Calculated properties

Task: estimate the r2SCAN on r2SCAN+rVV10 geometries result for intact adsorbed GaMe3 on α-quartz SiO₂(0001) with a geminal silanol density of 9.7 nm⁻² (θ = 0.70 nm⁻²).
Answer: shift of the vacuum level by the adsorbate (relative to the adsorbate-free surface) 0.10 eV

Task: estimate the r2SCAN result for the F-43m InAs host with carbon incorporated at 1.56% of the arsenic lattice positions (2.8×10²⁰ cm⁻³) (periodic doping, neutral charge state, lattice vectors held at pristine r2SCAN+rVV10 values, SOC off) (remark: not checked against measurements).
Answer: dopant scattering potential for holes (rms matrix element times cell volume, between states 0.45 Å⁻¹ apart and 0.17 eV from the band edge) 11 eV Å³

Q: What does HSE06 give for the vacancy–H complex (V_Al–Hᵢ) in AlN (charge 0, spin 1, about Cs symmetry, nucleus: N with 3 Al at 1.83 to 1.84 Å, 3.35 Å from the atom with the most spin)?
A: The net p spin on the atom (in its PAW sphere) is 0.158 electrons.

Task: estimate the r2SCAN result for interstitial O₂ in a-InGaZnO with In:Ga:Zn = 2:1:1 (average over void-adjacent sites, E_F = E_C, referenced to gas-phase O₂) (remark: a learned potential made the glass; not checked against measurements, and a related check on crystals missed; without dispersion).
Answer: formation energy (charge 0) 0.70 eV, formation energy (charge -1) 0.30 eV and formation energy (charge -2) -0.06 eV